SnCd2STe2 (Imm2) | HSE06 | calculated E_gap 0.00 eV
Al5P2As2Sb (R3m), same cell size and shape as Ga5P2As2Sb | r2SCAN | calculated E_gap 0.56 eV
LiCuN (Pmn21) | HSE06 | calculated E_gap 0.00 eV
Ti2Se3 (R-3m) | HISS | calculated E_gap 0.00 eV
K3NaNb4O12 (Im-3m), (111) plane strained biaxially by -3.6% | HSE06 | calculated E_gap 2.83 eV
Ti4AuAsC2 (P-6m2) | revTPSS | calculated E_gap 0.00 eV
AgC5N6H3 (P2_1/c), +1.2% uniaxial deformation along [001] | HSE06 | calculated E_gap 2.80 eV
C9H6AuClN3PS3 (P-1), at p = 2 GPa | HISS | calculated E_gap 4.20 eV
Hg2Ge2PAs3 (C2), (001) plane strained biaxially by -0.5% | LDA | calculated E_gap 0.00 eV
CaSnSb2O8 (C2/m), on the lattice of SrSnSb2O8 | GW (G0W0 from r2SCAN) | calculated E_gap 3.50 eV
CdAl2SnO6 (P-3m1), +2% biaxial strain in the (0001) plane, other dimensions held | r2SCAN+rVV10 | calculated E_gap 0.00 eV
PbLaAgSe3 (P2_1/m) | PBE0 | calculated E_gap 2.69 eV